DFT results

| compound | symmetry | theory | result |
|---|---|---|---|
| Hf4CN2 | No. 139 | PBE | density of states within about 0.2 eV of the Fermi level 0.469 states/eV per atom |
| YSc2InN4 | No. 119 | LDA | theoretical smallest direct gap 0.697 eV |